Simulation summary

| formula | case | theory | bond length r(H–H) in the defect center [Å] | net spin magnetic moment [μB] |
|---|---|---|---|---|
| alpha-BeO | complex of H in an interstitial position and H in an interstitial position (H_{i}–H_{i}), q = 0, C3v | DFT (r2SCAN) | 0.703 | 0 |